Simulation summary

Within r2SCAN on HSE06 geometries, Ta on Hf's site next to interstitial O in HfZrO4 (Pc) (polar orthorhombic phase, Hf and Zr in alternate (001) planes, charge -2, spin 1/2, about C1 symmetry, nucleus: O with 1 Ta at 2.12 Å, 2 Zr at 2.17 to 2.21 Å and 1 Hf at 2.27 Å, 2.12 Å from the atom with the most spin) is found to have a quadrupole coupling eQVzz/h of ¹⁷O of 1.42 MHz and a net spin on the atom (in its Voronoi cell) of 0.032 electrons.
The silicon-silicon pair (Si_{Hf}–Si_{Hf}) in monoclinic HfO2 (charge -1, spin 1/2, about C1 symmetry, nucleus: O with 1 Si at 1.70 Å and 2 Hf at 2.11 to 2.15 Å, 1.7 Å from the atom with the most spin) was studied in r2SCAN on HSE06 geometries (remark: this charge is never the stable one), where its quadrupole coupling eQVzz/h of ¹⁷O equals 2.20 MHz and its net spin on the atom (in its Voronoi cell) equals 0.046 electrons.
Selenium substituting for oxygen (Se_{O}) in baddeleyite (ZrO2) (charge +3, spin 1/2, on the O site with 3 Zr at a mean 2.09 Å, about C1 symmetry, nucleus: O with 1 Se at 1.90 Å and 3 Zr at 2.23 to 2.26 Å, 1.9 Å from the atom with the most spin) was studied in r2SCAN on HSE06 geometries (remark: this charge is never the stable one), where its quadrupole coupling eQVzz/h of ¹⁷O equals -6.30 MHz and its net spin on the atom (in its Voronoi cell) equals 0.086 electrons.